Compound	Space group	Case	Theory	Remark	²⁹Si HFC Axx (principal value of smallest magnitude) [MHz]	²⁹Si A-tensor principal component of second-largest magnitude [MHz]	Largest-magnitude principal component of A(²⁹Si) [MHz]
diamond cubic Si	Fd-3m	Zn on Si's site next to Zn on Si's site, charge 0, spin 1, about D3d symmetry, nucleus: Si with 4 Si at 2.35 to 2.36 Å, 3.8 Å from the atom with the most spin, mean of 12 alike	hybrid DFT (HSE06)	the ground state is unsure; probably depends on the cell's size; the isotropic part lacks core polarization	-0.49	-0.58	-4.86